Computed values

[harmonic transition-state theory on optB88-vdW//rev-vdW-DF2] Rh(CH3)(PF3)2* + H* → Rh(PF3)2* + CH4* on Rh(211) (remark: the same calculation in rev-vdW-DF2 missed its lab check on barriers; the barrier may be far too high, as the path may not begin at the reactant's lowest pose): base-10 logarithm of the per-site forward rate constant in s⁻¹ at 200 °C and unit coverages = 3.1, base-10 logarithm of the per-site forward rate constant in s⁻¹ at 300 °C and unit coverages = 4.8, base-10 logarithm of the per-site forward rate constant in s⁻¹ at 400 °C and unit coverages = 6.1, common logarithm of the rate constant of the back reaction in s⁻¹ per site, at 300 °C and unit coverages = -0.8
[RPBE//rev-vdW-DF2] Ir(EtCp)(cod) adsorbed on Al/Ir-terminated IrAl(110) precovered with 4.5 Al per nm², 1.79 nm² cell, cod: 1,5-cyclooctadiene (remark: the same calculation in rev-vdW-DF2 missed its lab check on clean surfaces): chemisorption or physisorption energy (negative if bound) = -1.26 eV
[ωB97X-D3(BJ)] gaseous SI2⁺, doublet, cation of: sulfur diiodide: harmonic normal-mode frequency no. 1 of 3 counted from the lowest = 106 1/cm, harmonic normal-mode frequency no. 2 of 3 counted from the lowest = 399 1/cm, harmonic normal-mode frequency no. 3 of 3 counted from the lowest = 434 1/cm
[hybrid DFT (HSE06)] monoclinic zirconia, Al substitutional on Zr (Al_Zr), charge 0, spin 1/2, about C1 symmetry, nucleus: Al with 6 O at 1.86 to 2.11 Å, part of the defect, 2.11 Å from the atom with the most spin (remark: a lower, rearranged state exists): ²⁷Al nuclear quadrupole coupling constant (NQCC) = 6.42 MHz, EFG asymmetry parameter η = 0.61, net unpaired spin inside the atomic Voronoi polyhedron = -0.007 electrons, local s-channel spin population (PAW-sphere projection) = -0.002 electrons, Np↑ − Np↓ in the atom's PAW sphere = -0.003 electrons, Nd↑ − Nd↓ in the atom's PAW sphere = -0.001 electrons